Calculated properties

- the reaction cyclo[CH(SiH2)CHCHCHCH]* → (Cp)* + SiH2* on Mo/Si-terminated tetragonal MoSi2(110): harmonic transition-state theory on rev-vdW-DF2 (remark: this method missed its lab check on barriers) 200 °C forward rate constant, log10(k/s⁻¹) 6.2, 300 °C forward rate constant, log10(k/s⁻¹) 7.6, 400 °C forward rate constant, log10(k/s⁻¹) 8.5, log10 k_b (s⁻¹ per site, unit coverages) at 300 °C 8.1
- hydroxylated α-cristobalite SiO2(101) with 4.9 single silanols per nm², reaction O-AlEt2* + O3 → O-AlEt(OOOEt)* (oxidant's insertion; following O-H* + AlEt3 → O-AlEt2* + C2H6; the grafted Al is bonded to one O and one OH of the surface), in-plane supercell area 1.63 nm²: rev-vdW-DF2//r2SCAN+rVV10 (remark: not checked against measurements; an electron probably moves on adsorption; the surface has already gained unpaired spins) reactant adsorption energy (negative if bound) -1.25 eV
- ZrO2 (polar orthorhombic Pca2₁) doped with Ca on 6.25% of the cation sublattice and charge-balanced by vacancies on 3.12% of O sites, 0% biaxially strained (001) film, disorder represented by a single Zr30Ca2O62 SQS, concerted polarization flip via Pbcm as the oxygens pass between cations from one side of their plane to the other: DFT-r2SCAN (remark: the same calculation in r2SCAN+rVV10 missed its lab check; the polar phase is strongly distorted; real films switch at far lower fields) E_c (intrinsic, max. path slope, forward) 16.3 MV/cm, intrinsic switching field from the maximum slope of the energy path, backward 19.9 MV/cm
- Cu(hfac)(cod) adsorbed on Al-terminated θ-CuAl2(001) precovered with 13.7 H per nm², 1.83 nm² cell, cod: 1,5-cyclooctadiene, hfac: hexafluoroacetylacetonate: rev-vdW-DF2 (remark: the surface itself rearranges; the layer rearranges into a higher form than its reference, and a lower one may exist; an adsorbed state may be short-lived; it may split as it lands; may include a further rebuilding of the surface) ΔWF on adsorption -0.85 eV, largest harmonic frequency of the adsorbed species 3091 1/cm
- amorphous In-Ga oxide (In:Ga = 1:5), In atom (bonded to 5 O at 2.04 to 2.60 Å), defect-free, quenched sample 3: DFT-r2SCAN (remark: such values missed their lab check, which had only other elements; a learned potential made the glass; the sign means little, as η is near 1) quadrupole coupling constant C_Q of ¹¹⁵In -206 MHz, η_Q 0.99
- ZB gallium monoarsenide, Ga-site Pd (Pd_Ga), charge -1, spin 1, about C3v symmetry, nucleus: As with 4 Ga at 2.44 to 2.45 Å, 6.25 Å from the atom with the most spin, mean of 3 alike: PBEsol on HSE06 geometries (remark: the ground state is unsure; sensitive to the k-mesh; rough, as it's sensitive to the k-mesh) eQV_zz/h at the ⁷⁵As nucleus -7.84 MHz
- InGaZnO4 in a low-density amorphous state at 4.75 g/cm³, nearest metal to an H on metal at an O vacancy holding one H (charge +1): DFT-r2SCAN (remark: such values missed their lab check; a learned potential made the glass; some sites include a lasting rearrangement of the glass) average absolute value of e²qQ/h (C_Q) for ⁷¹Ga at 13 such sites occupied by gallium 16.6 MHz, magnitude of the weakest ⁷¹Ga NMR quadrupolar coupling C_Q among 13 such Ga sites 8.2 MHz, largest absolute ⁷¹Ga NQCC (C_Q) across 13 sites where that atom is Ga 22.1 MHz, standard deviation (1σ) of the magnitude of the ⁷¹Ga quadrupolar coupling constant C_Q over 13 sites where that atom is Ga 4.0 MHz
- decomposition of SiH3N(CH3)2* to SiH2N(CH3)2* + H* over silicon-terminated TaSi2(10-12) with preadsorbed tantalum (17.7 atoms/nm²), slab cell with a surface area of 1.53 nm²: optB88-vdW//rev-vdW-DF2 (remark: the same calculation in rev-vdW-DF2 missed its lab check on clean surfaces' barriers; the layer has a lower arrangement that the search missed) energy of the activated complex relative to the reactant in the gas phase -3.32 eV
- monoclinic zirconium oxide in P2_1/c, No. 14, C–Y defect pair (C_O–Y_Zr), charge 0, spin 1/2, on the O site with 3 Zr at a mean 2.09 Å, about C1 symmetry, nucleus: Zr with 7 O at 2.04 to 2.28 Å, 3.17 Å from the atom with the most spin: DFT-HSE06 (remark: the isotropic part is numerically unsure by about 3 MHz; the isotropic part lacks core polarization) smallest-magnitude principal value of the ⁹¹Zr hyperfine tensor -13.8 MHz, A(⁹¹Zr) principal value (middle in magnitude) -14.5 MHz, A(⁹¹Zr) principal value (largest in magnitude) -20.2 MHz
- cubic yttrium(III) oxide, Y-site Ni (Ni_Y), charge -1, spin 1, on the Y site with 6 O at a mean 2.28 Å, about S6 symmetry, nucleus: Y with 6 O at 2.22 to 2.36 Å, 3.97 Å from the atom with the most spin, mean of 6 alike: DFT-HSE06 (remark: hardly checked against measurements for such a metal; the isotropic part lacks core polarization) A_iso(⁸⁹Y) -0.39 MHz, ⁸⁹Y uniaxial hyperfine constant (A∥ − a_iso)/2 -0.08 MHz
- vitreous MgSiO3, one N2 molecule, at the migration bottleneck of one glass model, centred 1.22 Å from the nearest atom before gas insertion, tightest contact 2.15 Å from guest N to host Mg: r2SCAN+rVV10 (remark: a learned potential made the glass; bonds of the glass change; counted from a lower form of the glass) hop length d over the migration barrier 0.9 Å, maximum displacement of any glass atom between the initial and final states of the hop 1.1 Å, E_TS − E(shallower site) for that single hop at coarser settings 0.16 eV, energy barrier for that single jump from its lower-energy side at coarser settings 0.19 eV
- hafnon (hafnium(IV) silicate), P–Si defect pair (P_Si–Si_Hf), charge-state-specific ground-state geometry: DFT-r2SCAN (remark: not checked against measurements) relaxation volume in charge state +1 with the Fermi level at the valence band maximum -12.3 Å3, V_rel (q = +1, E_F = CBM) -8.4 Å3, strain derivative of the defect formation energy, dE_f/dε, for biaxial tension in the (001) plane, q = +1, E_F at the VBM 392 meV/%, dE_f/dε for uniaxial stress ∥ [100] (ε > 0 in tension, q = +1, E_F = E_VBM, min. over orientations) 158 meV/%, strain coefficient of the formation energy (tension positive) for uniaxial loading along [100] with free lateral relaxation, most positive over orientations, charge +1, Fermi level at E_V 214 meV/%
- 4H-carborundum, Si-site Ti (Ti_Si), polytype 4H, cubic (k) Si lattice site, charge state 0: HSE06 (partly with r2SCAN force constants) + T-matrix (remark: not checked against measurements; from a small supercell, whose images affect the defect strongly) first (lowest) phonon-scattering resonance frequency, from phase shifts, whether sharp or broad 6.3 THz
- Zn interstitial in a-Ti47N33O20, atom relaxed after insertion at the largest voids, unweighted mean over sites: DFT-r2SCAN (remark: not checked against measurements; a learned potential made the glass; the glass settled further at some sites) solution energy with respect to elemental bulk Zn 1.36 eV
- hydroxylated α-Al2O3(0001) surface with 15.3 bridging OH groups per nm², O atom (in AlHO; bonded to H and Al) of the adsorbed product of the step (O)2AlMe* + H2O → (O)2Al(OH)* + CH4 (earlier: AlMe3 monomer binds at O-H and loses Me as CH4, then the grafted group loses Me as CH4 to another O-H), adsorbate coverage of 0.73 per nm²: HSE06 ΔSCF on r2SCAN+rVV10 geometries (remark: not checked against measurements; the product may have lower forms) O 1s XPS peak shift in binding energy, referenced to O with 2 bonded H neighbours in H2O vapour -4.19 eV
- Si(100)-(2×1), with one H on each dimer atom, band of the symmetric Al-C stretch of CH3 bonded to Al (one mode per cell) at the reacting site after the step Si-H* + AlMe3 → Si-AlMe2* + CH4, 1.2 nm² cell: rev-vdW-DF2 (remark: the product may have lower forms) average length of the stretching bonds 1.964 Å